| crystal | symmetry | case | theory | mean radial displacement of the defect's first coordination shell (positive outward) [Å] | greatest distance moved by any host atom [Å] |
|---|---|---|---|---|---|
| Si2Ge5C | P3m1, #156 | neutral C antisite on the Si site (next to 4 Ge), 32-atom cell | DFT-PBEsol | -0.257 | 0.270 |